Computed values

## NiAl (CsCl prototype), Σ5 (310)[001] symmetric tilt GB, Ti on Al site, one solute atom per 0.78 nm²
PBEsol results
remark: not checked against measurements
Rice-Wang change in work of separation per solute atom, solute at its most stable site on either fracture surface (negative if embrittling): 0.08 eV

## silver at the [1-10] tilt Σ11 (332) symmetric coincidence-site-lattice grain boundary in FCC Cu, one solute atom per 1.20 nm²
PBEsol results
remark: only its sign in r2SCAN was checked against measurements
Rice-Wang ΔW_sep per solute, no solute migration to a better surface site after cleavage (< 0 embrittling): -0.09 eV

## Cl impurity at the Σ9 (221)[1-10] symmetric tilt grain boundary in face-centered cubic Ir, one solute atom per 0.89 nm²
r²SCAN results
remark: only its sign was checked against measurements
Rice-Wang ΔW_sep per solute, no solute migration to a better surface site after cleavage (< 0 embrittling): -3.93 eV
W_sep(segregated) − W_sep(clean), as-cleaved solute position: -0.71 J m-2

## In segregated at the Σ5 (310)[001] symmetric tilt grain boundary in bcc Mo, one solute atom per 0.78 nm²
r²SCAN results
remark: only its sign was checked against measurements
Rice-Wang change in work of separation per solute atom, solute at its most stable site on either fracture surface (negative if embrittling): -2.17 eV
work of separation with solute minus that without, per area (solute at the most stable site of either fracture surface): -0.44 J m-2

## P substituting for Co at the coincidence interface of Si-terminated CoSi2(111) with Ta-terminated WC-type TaN(0001), one solute atom per 0.86 nm², matched at 7:12 surface cells, rotated by 10.9°, TaN strained by -2.2% and -2.2%
RPBE results
remark: the same calculation in r2SCAN missed its lab check; an idealized interface, with no sites tried inside the TaN; the conductor would break within itself first
Rice-Wang change in work of separation per solute atom, solute on the CoSi2 fracture surface (negative if embrittling): -1.16 eV

## Ta at the coincidence interface of Mo(110) with Ru(0001), one solute atom per 1.05 nm², matched at 15:16 surface cells, rotated by 24.7°, Ru strained by 3% and 0.9%
RPBE results
remark: the same calculation in r2SCAN missed its lab check; an idealized interface, with no sites tried inside the Ru
Δ(2γ_int) per solute atom in the Rice-Wang model, solute on the Mo fracture surface (negative = embrittling): 0.12 eV

## Cl substituting for W at the coincidence interface of tetragonal WSi2(110) with Ti-terminated TiN(111), one solute atom per 0.71 nm², matched at 4:9 surface cells, rotated by 0.2°, TiN strained by 1.2% and 0.4%
r²SCAN results
remark: this method missed its lab check; an idealized interface, with no sites tried inside the TiN; the conductor would break within itself first
Rice-Wang change in work of separation per solute atom, solute on the WSi2 fracture surface (negative if embrittling): -3.52 eV
ΔW_sep/A, solute on the WSi2 fracture surface: -0.80 J m-2

## substitutional Cl on Cu sites at the (101)[010] symmetric tilt grain boundary of θ-phase CuAl2, one solute atom per 0.92 nm²
RPBE results
remark: not checked against measurements; a lower structure of the clean boundary exists
Rice-Wang ΔW_sep per solute, no solute migration to a better surface site after cleavage (< 0 embrittling): -2.48 eV

## interstitial O at the coincidence interface of RuAl(110) with Ti(0001), one solute atom per 1.26 nm², matched at 10:18 surface cells, rotated by 5.3°, Ti strained by -2.2% and -4.2%
RPBE results
remark: the same calculation in r2SCAN missed its lab check; an idealized interface, with no sites tried inside the Ti; a lower, rearranged form isn't counted; the conductor would break within itself first
Δ(2γ_int) per solute atom in the Rice-Wang model, solute on the Ti fracture surface (negative = embrittling): -1.74 eV

## Al at the Σ5 (210)[001] symmetric tilt grain boundary in fcc Rh, one solute atom per 0.81 nm²
PBEsol results
remark: only its sign in r2SCAN was checked against measurements
Rice-Wang change in work of separation per solute atom, solute at its most stable site on either fracture surface (negative if embrittling): -0.20 eV

## N at the coincidence interface between Ru(0001) and β-Si3N4(0001), one solute atom per 1.58 nm², matched at 25:3 surface cells, rotated by 30°, Si3N4 strained by 2.6% and 2.6%
RPBE results
remark: the same calculation in r2SCAN missed its lab check; an idealized interface, with no sites tried inside the Si3N4; includes a transfer of charge that parted faces wouldn't have
Rice-Wang change in work of separation per solute atom, solute on the Si3N4 fracture surface (negative if embrittling): 1.47 eV

## B on the Si site at the coincidence interface between tetragonal MoSi2(110) and Ti-terminated TiN(111), one solute atom per 0.71 nm², matched at 4:9 surface cells, rotated by 0.1°, TiN strained by 0.9% and 0.6%
RPBE results
remark: the same calculation in r2SCAN missed its lab check; an idealized interface, with no sites tried inside the TiN; the conductor would break within itself first
Rice-Wang change in work of separation per solute atom, solute on the TiN fracture surface (negative if embrittling): 1.06 eV

## interstitial O at the Si-terminated NiSi2(111)/Si-terminated 3C-SiC(111) coincidence interface, one solute atom per 1.13 nm², matched at 9:13 surface cells, rotated by 13.9°, SiC strained by 2.9% and 2.9%
RPBE results
remark: the same calculation in r2SCAN missed its lab check; an idealized interface, with no sites tried inside the SiC; the conductor would break within itself first; includes a transfer of charge that parted faces wouldn't have
Rice-Wang change in work of separation per solute atom, solute on the SiC fracture surface (negative if embrittling): -0.59 eV

## Cu_Ni at the (110) twin boundary of MnP-type NiSi, one solute atom per 0.68 nm²
RPBE results
remark: not checked against measurements; the fracture surfaces are metastable
Rice-Wang change in work of separation per solute atom, solute at its most stable site on either fracture surface (negative if embrittling): -0.45 eV

## O at the Mo(110)/TaN(0001) coincidence interface with Ta-terminated WC-type TaN, one solute atom per 1.05 nm², matched at 15:14 surface cells, rotated by 0.4°, TaN strained by 1.4% and -0.7%
PBEsol results
remark: the same calculation in r2SCAN missed its lab check; an idealized interface, with no sites tried inside the TaN
Rice-Wang change in work of separation per solute atom, solute on the TaN fracture surface (negative if embrittling): -2.93 eV

## Cl substituting for Si at the coincidence interface of B20 CoSi(001) with bcc Ta(110), one solute atom per 1.15 nm², matched at 6:15 surface cells, rotated by 1°, Ta strained by 2.7% and -3.2%
RPBE results
remark: the same calculation in r2SCAN missed its lab check; an idealized interface, with no sites tried inside the Ta; the interface was relaxed in a higher electronic state; the host has moments that may be an artifact; the conductor would break within itself first
Rice-Wang change in work of separation per solute atom, solute on the CoSi fracture surface (negative if embrittling): -2.46 eV

## Al_Ti at the coherent C54-TiSi2(001)/O-terminated SiO2(0001) (α-quartz) interface, one solute atom per 0.59 nm², matched at 1:1 surface cells, rotated by 0.1°, SiO2 strained by -2.9% and -3.4%, with a the shortest axis and c the longest
PBEsol results
remark: the same calculation in r2SCAN missed its lab check; an idealized interface, with no sites tried inside the SiO2; the fracture surfaces are metastable; the conductor would break within itself first; the bare oxygen-rich face may have a lower form
Rice-Wang change in work of separation per solute atom, solute on the TiSi2 fracture surface (negative if embrittling): -0.70 eV

## interstitial O at the (211) twin boundary in C11b MoSi2, one solute atom per 0.85 nm²
PBEsol results
remark: not checked against measurements
Rice-Wang ΔW_sep per solute, no solute migration to a better surface site after cleavage (< 0 embrittling): -2.05 eV

## silicon at the [1-10] tilt Σ11 (113) symmetric coincidence-site-lattice grain boundary in FCC Al, one solute atom per 0.93 nm²
RPBE results
remark: only its sign in r2SCAN was checked against measurements
Rice-Wang ΔW_sep per solute, no solute migration to a better surface site after cleavage (< 0 embrittling): -0.21 eV

## Al substituting for Co at the coincidence interface of Si-terminated CoSi2(111) with Ti(0001), one solute atom per 0.86 nm², matched at 7:12 surface cells, rotated by 10.9°, Ti strained by -2.2% and -2.2%
r²SCAN results
remark: this method missed its lab check; an idealized interface, with no sites tried inside the Ti; the partner has distorted; the fracture surfaces are metastable; the host has moments that may be an artifact; the interface was relaxed in a higher electronic state; the conductor would break within itself first
Δ(2γ_int) per solute atom in the Rice-Wang model, solute on the Ti fracture surface (negative = embrittling): -1.61 eV
change in work of separation per unit area (solute on the Ti fracture surface): -0.30 J m-2

## interfacial H at coincident Rh(111)/w-AlN(000-1) (N-terminated), one solute atom per 0.75 nm², matched at 4:3 surface cells, rotated by 30°, AlN strained by -0.1% and -0.1%
RPBE results
remark: the same calculation in r2SCAN missed its lab check; an idealized interface, with no sites tried inside the AlN
Δ(2γ_int) per solute atom in the Rice-Wang model, solute on the Rh fracture surface (negative = embrittling): -0.62 eV

## interfacial Cu in the Rh(111)/Ti-TiN(111) coincidence interface (Ti-terminated TiN), one solute atom per 1.00 nm², matched at 16:13 surface cells, rotated by 13.9°, TiN strained by -0.4% and -0.4%
r²SCAN results
remark: this method missed its lab check; an idealized interface, with no sites tried inside the TiN; the conductor would break within itself first
Rice-Wang change in work of separation per solute atom, solute on the TiN fracture surface (negative if embrittling): 0.15 eV
ΔW_sep/A, solute on the TiN fracture surface: 0.02 J m-2

## B at the coincidence heterointerface of Rh(111) on Si-terminated 3C-SiC(111), one solute atom per 0.75 nm², matched at 4:3 surface cells, rotated by 30°, SiC strained by 0.7% and 0.7%
PBEsol results
remark: the same calculation in r2SCAN missed its lab check; an idealized interface, with no sites tried inside the SiC; a lower, rearranged form isn't counted; the conductor would break within itself first
Δ(2γ_int) per solute atom in the Rice-Wang model, solute on the Rh fracture surface (negative = embrittling): -0.04 eV

## Ta at the coincidence boundary between Mo (110) and 3C-SiC (111) terminated by Si, one solute atom per 0.84 nm², matched at 6:5 surface cells, rotated by 19.5°, SiC strained by 2.3% and 0.2%
RPBE results
remark: the same calculation in r2SCAN missed its lab check; an idealized interface, with no sites tried inside the SiC; includes a transfer of charge that parted faces wouldn't have
Rice-Wang change in work of separation per solute atom, solute on the SiC fracture surface (negative if embrittling): 2.53 eV